Simulation summary

According to LDA, the polar Pca2₁ phase of ZrO$_{2}$ with 6.25 cat.% Ge (on a (001) polar-phase template at 0% epitaxial strain, in its own energetically favored orientation, one Zr$_{30}$Ge$_{2}$O$_{64}$ quasirandom configuration) (remark: not checked against measurements) has an energy referenced to the polar Pca21 film of 0.0 meV per formula unit.
At the HSE06 on r²SCAN+rVV10 geometries level, monoclinic P21/c Hf$_{0.5}$Zr$_{0.5}$O$_{2}$ with 6.25% cation-site Gd doping and 1.56% of O sites vacant for charge compensation (on a (111) polar-phase template at +3% epitaxial strain, in its own energetically favored orientation, one Hf$_{15}$Zr$_{15}$Gd$_{2}$O$_{63}$ quasirandom configuration) (remark: not checked against measurements) shows an energy referenced to the polar Pca21 film of -35.1 meV per formula unit.
According to HSE06 on r²SCAN+rVV10 geometries, monoclinic (P21/c) Hf0.5Zr0.5O2 with Ca on 3.12% of the cation sites and compensating vacancies on 1.56% of the O sites (clamped to the polar phase's (111) plane at -1% biaxial strain, in its own lowest orientation, one quasi-random Zr16Hf15CaO63 cell) (remark: not checked against measurements; the monoclinic phase is strongly distorted) has an energy referenced to the polar Pca21 film of 6.3 meV per formula unit.
At the r2SCAN level, polar orthorhombic (Pca21) HfO2 (clamped to the polar phase's (101) plane at -3% biaxial strain, in its own lowest orientation) (remark: not checked against measurements) shows an energy referenced to the polar Pca21 film of 0.0 meV per formula unit.
At the PBEsol level, HfO$_{2}$ in the antipolar Pbca structure with a cation-site Ce doping level of 6.25% (on a (001) polar-phase template at +2% epitaxial strain, in its own energetically favored orientation, one Hf$_{30}$Ce$_{2}$O$_{64}$ quasirandom configuration) (remark: not checked against measurements) shows an energy referenced to the polar Pca21 film of -17.8 meV per formula unit.
At the r2SCAN level, Mg-doped orthorhombic Pbcn HfO$_{2}$ with 3.12% of cation sites doped and charge-compensating O vacancies on 1.56% of O sites (on a (111) polar-phase template at +3% epitaxial strain, in its own energetically favored orientation, one Hf$_{31}$MgO$_{63}$ quasirandom configuration) (remark: not checked against measurements) shows an energy referenced to the polar Pca21 film of -3.1 meV per formula unit.
At the LDA level, monoclinic (P21/c) HfO2 with Ti on 6.25% of the cation sites (clamped to the polar phase's (111) plane at +2% biaxial strain, in its own lowest orientation, one quasi-random Hf30Ti2O64 cell) (remark: not checked against measurements) shows an energy referenced to the polar Pca21 film of -18.9 meV per formula unit.
According to HSE06 on r²SCAN+rVV10 geometries, Si-doped monoclinic ZrO$_{2}$ (P21/c) with 6.25% of cation sites substituted (on a (111) polar-phase template at -2% epitaxial strain, in its own energetically favored orientation, one Zr$_{30}$Si$_{2}$O$_{64}$ quasirandom configuration) (remark: not checked against measurements; the polar phase is strongly distorted; the monoclinic phase is strongly distorted) has an energy referenced to the polar Pca21 film of -29.6 meV per formula unit.